Relaxed structures from a DFT study of an As vacancy near the interface of pseudomorphic In0.5Ga0.5As on InP(001)

They can include metastable forms and reference structures, such as a clean host or a free molecule. Learned potentials proposed many of the starting structures, and made any amorphous part.

A periodic cell (As55Ga24In72P40, charge -1), relaxed in r2SCAN:
191
Lattice="11.8138 0 0 0 11.8138 0 0 0 35.5036" pbc="T T T"
As 4.372 1.57 0.766
As 10.277 1.57 0.764
As 1.529 4.339 0.765
As 7.436 4.339 0.764
As 4.371 7.477 0.764
As 10.278 7.478 0.766
As 1.529 10.246 0.764
As 7.436 10.246 0.765
In 5.907 0.005 2.214
In 11.812 0.005 2.214
Ga 2.952 2.959 2.246
Ga 8.859 2.959 2.245
In 0 5.912 2.213
In 5.906 5.913 2.214
Ga 2.953 8.866 2.246
Ga 8.859 8.867 2.247
As 1.598 1.47 3.7
As 7.506 1.471 3.698
As 4.301 4.456 3.7
As 10.209 4.455 3.699
As 1.599 7.376 3.699
As 7.505 7.378 3.701
As 4.304 10.361 3.701
As 10.207 10.364 3.701
Ga 2.952 0.012 5.186
Ga 8.856 0.017 5.189
In 0 2.968 5.165
In 5.906 2.966 5.162
Ga 2.951 5.92 5.189
Ga 8.86 5.921 5.186
In 0 8.873 5.16
In 5.91 8.876 5.17
As 4.315 1.493 6.642
As 10.222 1.495 6.646
As 1.585 4.449 6.65
As 7.491 4.449 6.641
As 4.314 7.4 6.646
As 10.224 7.4 6.642
As 1.585 10.354 6.641
As 7.492 10.363 6.654
In 5.895 0.024 8.144
In 11.811 0.017 8.131
Ga 2.954 2.97 8.115
Ga 8.856 2.978 8.114
In 5.906 5.926 8.132
In 11.811 5.93 8.138
Ga 2.951 8.882 8.114
Ga 8.87 8.887 8.113
As 1.593 1.501 9.588
As 7.502 1.512 9.591
As 4.313 4.438 9.591
As 10.206 4.453 9.593
As 1.592 7.422 9.594
As 7.496 7.431 9.575
As 10.235 10.342 9.602
As 4.291 10.354 9.6
Ga 2.956 5.935 11.05
Ga 2.927 0.018 11.085
Ga 8.857 0.016 11.052
In 5.912 2.98 11.092
In 11.806 2.971 11.064
Ga 8.853 5.964 11.052
In 0.032 8.898 11.12
In 5.909 8.898 11.077
As 4.329 1.46 12.531
As 10.224 1.473 12.518
As 1.582 4.471 12.505
As 7.487 4.518 12.525
As 4.315 7.407 12.525
As 10.21 7.425 12.545
As 7.494 10.385 12.535
As 1.594 10.389 12.626
Ga 2.944 2.961 13.934
Ga 8.859 2.995 13.925
In 0.001 5.946 14.007
Ga 8.857 8.922 14.026
In 5.906 0.007 14.078
In 5.897 5.977 14.054
Ga 3.03 8.895 14.053
In 11.716 11.812 14.122
As 1.626 1.494 15.431
As 7.496 1.597 15.416
As 4.258 4.448 15.413
As 10.237 4.401 15.418
As 1.571 7.468 15.456
As 7.501 7.474 15.51
As 4.481 10.238 15.621
As 10.024 10.418 15.623
Ga 8.873 5.899 16.836
In 0.042 2.967 16.917
In 5.864 3.009 16.892
Ga 2.92 5.936 16.863
In 11.756 8.931 16.936
Ga 3.007 11.799 16.853
Ga 8.546 0.162 17.182
In 6.191 8.882 17.385
As 4.463 1.309 18.32
As 10.31 1.444 18.339
As 7.453 4.529 18.334
As 4.349 7.253 18.349
As 10.228 7.31 18.331
As 1.56 10.441 18.338
As 1.565 4.522 18.353
In 6.507 11.664 19.298
In 8.466 8.808 19.658
In 2.976 2.857 19.877
In 8.905 2.987 19.909
In 5.853 5.84 19.945
In 0.005 5.941 19.933
In 3.031 8.903 19.902
In 11.758 11.769 19.914
P 7.393 1.412 21.243
P 10.167 10.214 21.2
P 4.667 10.423 21.153
P 1.462 1.427 21.364
P 4.403 4.336 21.393
P 10.384 4.43 21.402
P 7.322 7.324 21.409
P 1.494 7.433 21.362
In 3.063 11.74 22.7
In 5.916 2.838 22.792
In 2.941 5.894 22.82
In 8.86 5.882 22.846
In 5.863 8.887 22.796
In 11.726 8.855 22.768
In 8.854 11.775 22.753
In 0.023 2.916 22.859
P 1.481 10.322 24.206
P 4.426 1.413 24.298
P 10.325 1.424 24.283
P 1.484 4.416 24.323
P 7.373 4.362 24.281
P 4.423 7.373 24.294
P 10.326 7.371 24.318
P 7.386 10.322 24.293
In 5.907 5.875 25.747
In 2.916 8.842 25.741
In 0.028 11.783 25.735
In 2.969 2.92 25.77
In 8.858 2.908 25.769
In 11.809 5.891 25.785
In 8.848 8.855 25.782
In 5.913 11.777 25.78
P 4.409 10.306 27.246
P 10.354 10.327 27.249
P 7.38 1.447 27.269
P 1.476 1.45 27.251
P 4.436 4.41 27.255
P 10.328 4.403 27.255
P 1.47 7.369 27.265
P 7.375 7.354 27.25
In 0 2.931 28.729
In 5.91 2.936 28.738
In 2.956 5.889 28.733
In 8.855 5.886 28.735
In 5.893 8.834 28.724
In 11.81 8.847 28.74
In 2.953 11.792 28.735
In 8.871 11.793 28.737
P 4.421 1.469 30.222
P 10.333 1.471 30.226
P 1.479 4.406 30.218
P 7.387 4.408 30.228
P 4.42 7.374 30.227
P 10.326 7.375 30.222
P 1.48 10.316 30.228
P 7.383 10.308 30.211
In 2.952 2.942 31.722
In 8.862 2.942 31.727
In 0 5.895 31.682
In 5.906 5.895 31.688
In 2.953 8.849 31.727
In 8.855 8.848 31.721
In 0.001 11.803 31.689
In 5.91 11.799 31.679
P 1.469 1.447 33.194
P 7.374 1.444 33.19
P 4.432 4.444 33.193
P 10.342 4.447 33.193
P 1.466 7.352 33.192
P 7.374 7.353 33.194
P 4.436 10.353 33.191
P 10.338 10.351 33.19
In 5.907 2.948 34.653
In 0 2.95 34.654
In 2.953 5.903 34.705
In 8.861 5.904 34.705
In 5.907 8.857 34.654
In 11.812 8.857 34.653
In 2.955 11.81 34.705
In 8.86 11.81 34.703

A periodic cell (As55Ga24In72P40, charge -1), relaxed in r2SCAN:
191
Lattice="11.8138 0 0 0 11.8138 0 0 0 35.5036" pbc="T T T"
As 4.368 1.57 0.765
As 10.275 1.571 0.766
As 1.526 4.337 0.765
As 7.433 4.337 0.765
As 4.367 7.476 0.766
As 10.274 7.477 0.765
As 1.526 10.244 0.765
As 7.433 10.244 0.765
In 5.899 0.001 2.206
In 11.807 0.001 2.208
Ga 2.946 2.955 2.242
Ga 8.853 2.957 2.241
In 5.9 5.908 2.208
In 11.806 5.908 2.206
Ga 2.945 8.863 2.241
Ga 8.852 8.863 2.242
As 1.591 1.467 3.691
As 7.497 1.467 3.688
As 4.293 4.453 3.691
As 10.199 4.455 3.69
As 1.589 7.374 3.69
As 7.496 7.375 3.692
As 4.29 10.361 3.688
As 10.198 10.361 3.691
In 5.895 2.96 5.147
In 11.8 2.962 5.146
In 5.889 8.87 5.146
In 11.799 8.867 5.147
Ga 2.941 0.009 5.173
Ga 8.845 0.01 5.172
Ga 2.939 5.917 5.172
Ga 8.847 5.917 5.173
As 4.303 1.488 6.626
As 10.206 1.491 6.625
As 1.569 4.446 6.624
As 7.478 4.443 6.624
As 4.299 7.397 6.626
As 10.205 7.398 6.627
As 1.57 10.35 6.624
As 7.469 10.356 6.623
In 5.89 0.019 8.119
In 11.794 0.015 8.105
Ga 2.938 2.972 8.084
Ga 8.842 2.97 8.09
In 5.888 5.92 8.107
In 11.797 5.924 8.11
Ga 2.93 8.875 8.091
Ga 8.831 8.88 8.082
As 10.181 10.354 9.55
As 1.574 1.509 9.551
As 7.479 1.518 9.572
As 4.288 4.44 9.56
As 10.195 4.442 9.563
As 1.571 7.413 9.568
As 7.477 7.413 9.559
As 4.286 10.344 9.563
Ga 2.927 0.027 11.017
Ga 8.837 0.028 11.026
In 11.802 2.98 11.043
Ga 2.937 5.928 11.029
Ga 8.836 5.932 11.024
In 11.764 8.882 11.033
In 5.887 2.993 11.063
In 5.87 8.866 11.054
As 4.293 1.484 12.491
As 10.205 1.498 12.499
As 1.57 4.473 12.502
As 7.448 4.523 12.517
As 4.284 7.377 12.518
As 10.196 7.385 12.504
As 1.545 10.375 12.466
As 7.471 10.371 12.483
Ga 2.94 2.981 13.944
Ga 8.849 3.04 13.907
Ga 8.777 8.841 13.938
Ga 2.904 8.887 13.933
In 0.014 0.046 13.988
In 11.797 5.934 14.014
In 5.838 11.778 13.988
In 5.892 5.997 14.098
As 7.447 1.571 15.351
As 4.264 10.272 15.417
As 10.22 10.273 15.394
As 1.593 1.547 15.45
As 4.296 4.398 15.451
As 10.168 4.464 15.454
As 1.572 7.433 15.453
As 7.415 7.572 15.551
Ga 9.127 0.287 16.524
Ga 3.013 0.03 16.84
In 11.795 3.006 16.932
Ga 2.951 5.921 16.891
Ga 8.82 6.023 16.881
In 5.87 2.939 16.998
In 11.795 8.86 17.008
In 6.016 9.293 17.217
As 7.451 4.548 18.335
As 4.426 7.329 18.258
As 1.596 10.434 18.33
As 4.559 1.165 18.412
As 10.265 1.359 18.36
As 1.534 4.526 18.38
As 10.097 7.468 18.448
In 6.37 11.148 19.68
In 3.053 2.859 19.843
In 8.788 2.929 19.916
In 5.883 5.935 19.923
In 11.73 5.96 19.924
In 2.988 8.791 19.882
In 0.042 11.755 19.944
In 8.586 9.211 20.008
P 7.325 1.34 21.264
P 4.514 10.257 21.318
P 1.507 1.48 21.361
P 4.46 4.373 21.366
P 10.343 4.369 21.368
P 1.472 7.367 21.385
P 7.39 7.37 21.409
P 10.414 10.312 21.453
In 8.882 0.026 22.817
In 5.954 2.87 22.798
In 2.965 5.856 22.822
In 8.87 5.868 22.837
In 3.033 11.775 22.767
In 0.026 2.929 22.859
In 0.055 8.834 22.909
In 5.893 8.8 22.887
P 4.454 1.441 24.31
P 10.357 1.462 24.341
P 1.494 4.407 24.338
P 7.397 4.376 24.315
P 10.349 7.346 24.335
P 1.556 10.334 24.328
P 7.408 10.322 24.308
P 4.419 7.323 24.352
In 2.978 2.915 25.79
In 8.878 2.933 25.811
In 0.013 5.882 25.81
In 5.925 5.855 25.794
In 2.979 8.834 25.821
In 8.869 8.844 25.789
In 0.035 11.788 25.786
In 5.932 11.782 25.787
P 1.494 1.453 27.286
P 7.395 1.45 27.286
P 4.442 4.397 27.288
P 10.35 4.412 27.297
P 1.486 7.362 27.294
P 7.393 7.356 27.274
P 4.458 10.319 27.293
P 10.359 10.317 27.273
In 0.016 2.931 28.759
In 5.92 2.926 28.761
In 2.967 5.882 28.759
In 8.869 5.893 28.761
In 0.008 8.842 28.759
In 5.927 8.835 28.758
In 2.97 11.792 28.76
In 8.879 11.79 28.753
P 4.433 1.467 30.248
P 10.34 1.468 30.242
P 1.491 4.406 30.246
P 7.395 4.407 30.243
P 4.434 7.375 30.242
P 10.337 7.379 30.246
P 1.49 10.314 30.243
P 7.404 10.312 30.242
In 2.961 2.939 31.741
In 8.867 2.939 31.737
In 0.006 5.893 31.698
In 5.913 5.892 31.699
In 2.961 8.845 31.737
In 8.868 8.848 31.744
In 0.007 11.799 31.699
In 5.917 11.796 31.698
P 1.472 1.444 33.204
P 7.38 1.444 33.202
P 4.438 4.445 33.205
P 10.344 4.445 33.203
P 1.472 7.352 33.203
P 7.378 7.351 33.204
P 4.439 10.35 33.202
P 10.346 10.353 33.206
In 0 2.946 34.657
In 5.908 2.945 34.657
In 2.954 5.9 34.71
In 8.861 5.9 34.709
In 0.001 8.853 34.658
In 5.906 8.852 34.658
In 2.955 11.806 34.709
In 8.862 11.808 34.711

A periodic cell (As55Ga24In72P40, charge +2, net moment 1 μB), relaxed in r2SCAN:
191
Lattice="11.8138 0 0 0 11.8138 0 0 0 35.5036" pbc="T T T"
As 4.373 1.572 0.767
As 10.28 1.573 0.767
As 1.532 4.337 0.767
As 7.438 4.338 0.767
As 4.373 7.479 0.768
As 10.279 7.48 0.767
As 1.532 10.244 0.767
As 7.439 10.244 0.767
In 0.003 0.006 2.198
In 5.91 0.005 2.197
Ga 2.955 2.958 2.236
Ga 8.862 2.959 2.235
In 0.002 5.912 2.197
In 5.909 5.912 2.199
Ga 2.955 8.865 2.236
Ga 8.861 8.866 2.236
As 1.604 1.465 3.685
As 7.511 1.465 3.682
As 4.306 4.456 3.683
As 10.213 4.457 3.683
As 1.604 7.371 3.683
As 7.51 7.373 3.685
As 4.307 10.363 3.683
As 10.212 10.364 3.683
In 0.005 2.965 5.122
In 5.912 2.962 5.12
In 0.004 8.87 5.12
In 5.91 8.871 5.124
Ga 2.959 0.009 5.153
Ga 8.866 0.013 5.153
Ga 2.957 5.916 5.153
Ga 8.865 5.918 5.152
As 4.324 1.491 6.61
As 10.23 1.493 6.612
As 1.593 4.438 6.612
As 7.5 4.439 6.607
As 4.321 7.398 6.611
As 10.23 7.399 6.61
As 1.593 10.344 6.607
As 7.5 10.35 6.611
In 0.012 0.016 8.065
In 5.915 0.018 8.073
Ga 2.962 2.967 8.056
Ga 8.867 2.974 8.055
In 0.008 5.924 8.07
In 5.912 5.917 8.066
Ga 2.956 8.873 8.056
Ga 8.868 8.879 8.053
As 1.607 1.495 9.538
As 7.509 1.509 9.541
As 4.316 4.441 9.54
As 10.224 4.445 9.54
As 1.605 7.402 9.545
As 7.508 7.407 9.528
As 4.314 10.347 9.535
As 10.231 10.35 9.535
Ga 2.967 0.019 10.982
Ga 8.882 0.032 10.967
In 0.018 2.978 10.989
In 5.912 2.977 11.004
Ga 2.959 5.917 10.988
Ga 8.87 5.94 10.971
In 0.008 8.877 10.998
In 5.902 8.864 10.985
As 7.503 10.371 12.429
As 4.325 1.483 12.474
As 10.243 1.491 12.463
As 1.599 4.457 12.476
As 7.498 4.495 12.463
As 4.325 7.382 12.478
As 10.233 7.388 12.472
As 1.611 10.359 12.471
Ga 8.852 8.899 13.849
In 0.042 0.038 13.933
In 5.929 0.003 13.915
Ga 2.963 2.97 13.903
Ga 8.894 3.024 13.854
Ga 2.955 8.855 13.905
In 0.013 5.926 13.953
In 5.903 5.927 13.978
As 7.493 1.58 15.338
As 1.623 1.523 15.418
As 4.312 4.402 15.42
As 10.224 4.428 15.407
As 1.601 7.423 15.418
As 7.557 7.454 15.419
As 4.32 10.35 15.399
As 10.244 10.291 15.378
Ga 9.165 0.305 16.508
Ga 2.964 0.014 16.85
Ga 2.924 5.883 16.833
In 5.734 8.681 16.793
In 0.014 2.978 16.893
In 5.92 2.976 16.929
Ga 8.877 5.916 16.853
In 0.025 8.874 16.935
As 4.455 1.307 18.332
As 10.278 1.382 18.348
As 7.455 4.551 18.333
As 10.223 7.353 18.343
As 1.566 10.443 18.335
As 1.536 4.52 18.359
As 4.32 7.236 18.395
In 2.979 2.904 19.897
In 8.834 2.964 19.897
In 2.918 8.851 19.927
In 0.011 11.782 19.946
In 5.902 5.867 19.977
In 11.779 5.919 19.957
In 8.781 8.842 19.985
In 5.921 11.703 20.003
P 7.392 1.448 21.368
P 1.463 1.482 21.385
P 4.424 4.374 21.401
P 10.333 4.39 21.39
P 1.448 7.388 21.405
P 7.329 7.372 21.442
P 4.42 10.259 21.43
P 10.309 10.321 21.381
In 5.892 2.91 22.898
In 11.812 2.941 22.906
In 2.939 5.883 22.874
In 8.863 5.871 22.89
In 11.786 8.837 22.907
In 2.933 11.809 22.88
In 8.86 11.807 22.899
In 5.885 8.833 22.969
P 7.374 4.399 24.343
P 1.46 10.326 24.343
P 4.416 1.446 24.355
P 10.333 1.463 24.357
P 1.471 4.42 24.354
P 4.398 7.342 24.374
P 10.315 7.36 24.357
P 7.384 10.333 24.364
In 2.946 2.939 25.846
In 5.898 5.876 25.847
In 11.806 5.892 25.847
In 2.932 8.844 25.849
In 11.807 11.801 25.849
In 8.855 2.938 25.85
In 8.85 8.846 25.855
In 5.898 11.798 25.855
P 1.47 1.463 27.307
P 7.374 1.464 27.309
P 4.422 4.41 27.311
P 10.329 4.419 27.307
P 1.461 7.37 27.311
P 7.371 7.362 27.303
P 4.417 10.322 27.304
P 10.332 10.324 27.308
In 5.902 2.941 28.799
In 11.808 2.943 28.793
In 2.947 5.896 28.796
In 8.854 5.896 28.797
In 5.897 8.845 28.789
In 11.806 8.851 28.799
In 2.947 11.803 28.798
In 8.855 11.803 28.796
P 4.418 1.474 30.261
P 10.325 1.476 30.258
P 1.476 4.413 30.258
P 7.383 4.413 30.26
P 4.417 7.382 30.258
P 10.323 7.383 30.261
P 1.476 10.32 30.26
P 7.381 10.317 30.254
In 5.903 5.901 31.721
In 11.81 5.901 31.721
In 5.904 11.805 31.72
In 11.81 11.809 31.721
In 2.95 2.948 31.762
In 8.857 2.948 31.763
In 2.95 8.854 31.763
In 8.854 8.855 31.762
P 1.467 1.449 33.212
P 7.374 1.448 33.211
P 4.432 4.45 33.212
P 10.339 4.45 33.212
P 1.467 7.356 33.212
P 7.373 7.356 33.212
P 4.433 10.356 33.212
P 10.338 10.357 33.211
In 2.953 -0.001 34.718
In 8.86 0 34.718
In 0 2.953 34.664
In 5.906 2.952 34.664
In 2.953 5.906 34.718
In 8.86 5.907 34.718
In 5.906 8.859 34.665
In 11.812 8.86 34.664

A periodic cell (As55Ga24In72P40, charge +3), relaxed in r2SCAN:
191
Lattice="11.8138 0 0 0 11.8138 0 0 0 35.5036" pbc="T T T"
As 4.373 1.574 0.768
As 10.28 1.574 0.768
As 1.533 4.337 0.768
As 7.439 4.338 0.768
As 4.373 7.481 0.768
As 10.28 7.481 0.768
As 1.532 10.245 0.768
As 7.44 10.245 0.768
In 0.001 0.005 2.194
In 5.908 0.004 2.193
Ga 2.954 2.957 2.234
Ga 8.862 2.959 2.232
In 0.001 5.911 2.193
In 5.908 5.911 2.194
Ga 2.954 8.864 2.233
Ga 8.861 8.865 2.234
As 1.603 1.462 3.679
As 7.511 1.463 3.676
As 4.305 4.455 3.678
As 10.212 4.456 3.678
As 1.603 7.369 3.677
As 7.509 7.37 3.679
As 4.305 10.362 3.677
As 10.211 10.363 3.678
Ga 2.956 0.006 5.141
Ga 8.863 0.01 5.141
In 0.002 2.961 5.109
In 5.909 2.959 5.107
Ga 2.954 5.913 5.142
Ga 8.862 5.915 5.141
In 0.001 8.867 5.106
In 5.906 8.867 5.11
As 4.32 1.489 6.598
As 10.227 1.491 6.6
As 1.59 4.433 6.599
As 7.497 4.434 6.595
As 4.317 7.396 6.6
As 10.227 7.397 6.598
As 1.59 10.339 6.595
As 7.496 10.345 6.596
In 0.008 0.012 8.044
In 5.911 0.012 8.049
Ga 2.957 2.963 8.036
Ga 8.864 2.97 8.036
In 0.004 5.918 8.048
In 5.907 5.911 8.045
Ga 2.951 8.868 8.037
Ga 8.862 8.875 8.03
As 1.603 1.49 9.52
As 7.505 1.501 9.52
As 4.31 4.437 9.523
As 10.221 4.44 9.523
As 1.6 7.394 9.527
As 7.505 7.401 9.508
As 4.308 10.345 9.517
As 10.223 10.346 9.514
Ga 8.878 0.028 10.939
Ga 8.866 5.935 10.942
Ga 2.962 0.015 10.954
In 0.015 2.973 10.963
In 5.903 2.966 10.97
Ga 2.953 5.909 10.964
In 5.896 8.857 10.953
In 11.808 8.866 10.96
As 10.237 1.486 12.442
As 7.496 4.479 12.43
As 1.592 10.353 12.434
As 7.497 10.364 12.403
As 4.316 1.479 12.455
As 1.593 4.45 12.46
As 4.319 7.379 12.453
As 10.229 7.38 12.452
Ga 8.89 3.018 13.822
Ga 8.851 8.897 13.809
In 0.036 0.032 13.9
In 5.929 0.001 13.878
Ga 2.957 2.964 13.88
In 0.007 5.917 13.928
In 5.901 5.909 13.928
Ga 2.93 8.851 13.853
As 7.49 1.574 15.315
As 4.288 10.357 15.349
As 1.613 1.515 15.399
As 4.308 4.402 15.397
As 10.219 4.416 15.387
As 1.602 7.415 15.393
As 7.568 7.433 15.385
As 10.238 10.284 15.358
Ga 9.177 0.314 16.471
In 5.62 8.563 16.622
Ga 2.918 5.875 16.814
Ga 8.86 5.884 16.829
Ga 2.933 11.809 16.826
In 5.934 2.996 16.893
In 11.811 2.958 16.875
In 0.044 8.886 16.896
As 4.407 1.362 18.285
As 10.261 1.366 18.348
As 1.528 4.506 18.331
As 7.455 4.546 18.331
As 10.287 7.296 18.291
As 1.559 10.442 18.332
As 4.312 7.228 18.387
In 2.953 2.943 19.9
In 8.851 2.982 19.889
In 2.91 8.853 19.911
In 0.027 11.799 19.939
In 0.01 5.888 19.959
In 5.904 5.86 19.963
In 9.115 8.548 20.22
In 5.627 0.226 20.251
P 1.468 1.491 21.393
P 7.42 1.5 21.421
P 4.429 4.384 21.407
P 10.341 4.397 21.398
P 1.46 7.393 21.41
P 10.355 10.346 21.428
P 7.321 7.357 21.464
P 4.399 10.25 21.456
In 2.909 0.002 22.926
In 0.005 2.949 22.922
In 2.947 5.891 22.891
In 8.869 5.852 22.933
In 5.894 2.958 22.953
In 0.016 8.839 22.959
In 5.909 8.857 23.007
In 8.852 11.799 22.95
P 4.418 1.456 24.367
P 10.341 1.47 24.368
P 1.478 4.428 24.363
P 7.382 4.414 24.392
P 4.41 7.353 24.378
P 10.325 7.364 24.369
P 1.47 10.332 24.392
P 7.389 10.339 24.407
In 5.893 0.002 25.89
In 11.804 0 25.885
In 2.947 2.949 25.869
In 8.867 2.936 25.885
In 0.002 5.895 25.87
In 5.898 5.897 25.884
In 2.952 8.844 25.884
In 8.867 8.842 25.891
P 1.475 1.472 27.323
P 7.379 1.47 27.329
P 4.425 4.418 27.325
P 10.338 4.425 27.323
P 1.468 7.373 27.325
P 7.378 7.371 27.327
P 4.424 10.329 27.328
P 10.337 10.33 27.329
In 0 2.95 28.817
In 5.905 2.95 28.82
In 2.95 5.9 28.818
In 8.86 5.898 28.821
In 0.001 8.854 28.82
In 5.904 8.854 28.818
In 2.948 11.809 28.821
In 8.857 11.807 28.822
P 4.422 1.48 30.271
P 10.329 1.482 30.27
P 1.48 4.418 30.272
P 7.387 4.418 30.273
P 4.421 7.387 30.27
P 10.329 7.388 30.27
P 1.48 10.325 30.273
P 7.386 10.323 30.272
In -0.001 5.905 31.734
In 5.906 5.905 31.735
In 5.906 11.811 31.735
In 11.812 11.812 31.735
In 2.953 2.951 31.777
In 8.86 2.95 31.778
In 2.953 8.858 31.779
In 8.86 8.857 31.777
P 1.47 1.452 33.218
P 7.376 1.451 33.218
P 4.435 4.453 33.218
P 10.342 4.454 33.218
P 1.469 7.358 33.219
P 7.376 7.359 33.218
P 4.435 10.36 33.219
P 10.341 10.36 33.218
In 2.953 0.001 34.724
In 8.861 0.001 34.724
In 0.001 2.954 34.669
In 5.907 2.954 34.669
In 2.954 5.908 34.724
In 8.861 5.908 34.724
In 0 8.861 34.669
In 5.907 8.861 34.669

A periodic cell (As55Ga24In72P40, charge -4, net moment 1 μB), relaxed in r2SCAN:
191
Lattice="11.8138 0 0 0 11.8138 0 0 0 35.5036" pbc="T T T"
As 4.361 1.562 0.757
As 10.273 1.568 0.762
As 1.519 4.336 0.759
As 7.427 4.34 0.76
As 4.365 7.474 0.762
As 10.268 7.47 0.758
As 1.52 10.246 0.761
As 7.426 10.243 0.759
In 5.899 0.006 2.197
In 11.803 0.003 2.22
Ga 2.949 2.962 2.24
Ga 8.848 2.961 2.242
In 5.897 5.91 2.221
In 11.806 5.913 2.197
Ga 2.94 8.866 2.243
Ga 8.856 8.87 2.24
As 1.587 1.476 3.699
As 7.489 1.474 3.692
As 4.286 4.459 3.704
As 10.196 4.462 3.691
As 1.582 7.378 3.694
As 7.493 7.384 3.699
As 4.287 10.368 3.689
As 10.191 10.367 3.705
Ga 2.933 0.015 5.183
Ga 8.852 0.035 5.183
In 5.899 2.977 5.16
In 11.795 2.971 5.161
Ga 2.947 5.938 5.184
Ga 8.84 5.924 5.183
In 5.886 8.88 5.161
In 11.804 8.883 5.159
As 4.299 1.499 6.63
As 10.199 1.513 6.647
As 1.564 4.466 6.629
As 7.475 4.457 6.644
As 4.292 7.418 6.647
As 10.202 7.41 6.632
As 1.567 10.362 6.644
As 7.464 10.382 6.626
In 5.882 0.037 8.145
In 11.79 0.033 8.124
Ga 2.93 2.987 8.096
Ga 8.844 2.996 8.124
In 5.888 5.944 8.126
In 11.791 5.94 8.134
Ga 2.935 8.9 8.122
Ga 8.828 8.905 8.091
As 1.566 1.53 9.568
As 7.477 1.533 9.592
As 4.283 4.457 9.567
As 10.188 4.471 9.598
As 1.564 7.437 9.587
As 7.47 7.453 9.568
As 4.277 10.37 9.599
As 10.177 10.369 9.567
Ga 2.926 5.942 11.047
Ga 8.829 5.985 11.049
Ga 8.826 0.037 11.065
Ga 2.907 0.05 11.059
In 5.88 3.013 11.087
In 11.787 2.988 11.076
In 5.881 8.908 11.093
In 11.765 8.907 11.074
As 4.288 1.501 12.509
As 10.191 1.508 12.525
As 1.556 4.492 12.517
As 7.448 4.558 12.512
As 4.277 7.404 12.52
As 10.184 7.424 12.543
As 1.506 10.422 12.519
As 7.472 10.393 12.54
Ga 8.81 3.043 13.933
Ga 2.891 8.916 13.942
In 5.87 0.048 14.05
Ga 2.924 2.99 13.957
In 11.782 5.955 14.04
Ga 8.829 8.909 14.033
In 11.719 0.027 14.104
In 5.882 6.008 14.096
As 1.58 1.549 15.446
As 7.492 1.602 15.392
As 4.264 4.436 15.445
As 4.267 10.3 15.409
As 10.176 4.454 15.459
As 1.554 7.469 15.463
As 7.433 7.545 15.555
As 10.071 10.394 15.563
Ga 3.003 0.047 16.857
In 5.85 2.941 16.941
Ga 2.917 5.931 16.894
Ga 8.823 5.983 16.907
In 11.794 2.988 16.964
In 11.741 8.917 16.978
Ga 8.546 0.042 17.078
In 5.925 9.142 17.173
As 10.281 1.379 18.321
As 7.457 4.502 18.344
As 4.37 7.286 18.304
As 1.583 10.436 18.336
As 4.59 1.154 18.391
As 1.562 4.508 18.377
As 10.151 7.411 18.441
In 6.793 11.093 19.089
In 3.079 2.82 19.827
In 8.864 2.892 19.922
In 5.908 5.904 19.914
In 11.786 5.943 19.925
In 3.042 8.877 19.919
In 0.012 11.806 19.917
In 8.625 9.089 19.998
P 7.329 1.278 21.169
P 4.651 10.388 21.19
P 1.534 1.453 21.372
P 4.477 4.344 21.364
P 10.371 4.382 21.384
P 7.387 7.328 21.441
P 1.513 7.383 21.378
P 10.427 10.286 21.43
In 8.871 0.01 22.749
In 5.997 2.804 22.733
In 3.086 11.706 22.711
In 0.049 2.911 22.839
In 8.877 5.842 22.848
In 2.989 5.851 22.799
In 5.865 8.856 22.796
In 0.069 8.83 22.889
P 4.465 1.419 24.282
P 10.359 1.437 24.312
P 7.397 4.333 24.305
P 1.511 4.401 24.326
P 4.445 7.336 24.32
P 10.361 7.339 24.33
P 1.57 10.325 24.32
P 7.413 10.31 24.282
In 2.998 2.896 25.75
In 8.888 2.903 25.787
In 5.933 5.845 25.751
In 0.022 5.869 25.789
In 2.988 8.816 25.793
In 8.869 8.837 25.756
In 0.04 11.775 25.756
In 5.939 11.77 25.752
P 1.502 1.445 27.263
P 7.398 1.43 27.275
P 4.448 4.387 27.262
P 10.356 4.395 27.282
P 1.492 7.348 27.284
P 7.398 7.343 27.253
P 4.465 10.306 27.277
P 10.359 10.305 27.255
In 0.025 2.917 28.738
In 5.922 2.916 28.733
In 2.973 5.863 28.736
In 8.872 5.88 28.737
In 0.007 8.831 28.735
In 5.932 8.82 28.736
In 2.974 11.78 28.735
In 8.881 11.772 28.734
P 4.434 1.458 30.235
P 10.344 1.452 30.221
P 1.493 4.395 30.237
P 7.392 4.397 30.223
P 4.436 7.357 30.221
P 10.338 7.367 30.235
P 1.486 10.306 30.222
P 7.403 10.298 30.235
In 2.961 2.927 31.732
In 8.869 2.928 31.707
In 0.006 5.882 31.69
In 5.914 5.881 31.684
In 2.961 8.833 31.707
In 8.867 8.835 31.736
In 0.008 11.789 31.684
In 5.916 11.786 31.689
P 1.468 1.434 33.195
P 7.382 1.442 33.187
P 4.437 4.438 33.197
P 10.337 4.428 33.183
P 1.474 7.349 33.188
P 7.373 7.34 33.195
P 4.43 10.334 33.182
P 10.345 10.346 33.197
In 0 2.946 34.647
In 5.906 8.853 34.648
In 5.906 2.934 34.654
In 2.948 5.895 34.704
In 8.868 5.893 34.697
In 11.812 8.841 34.655
In 2.962 11.799 34.696
In 8.855 11.803 34.705
